- Nb6PtAu (Pm-3): r2SCAN K_0 207 GPa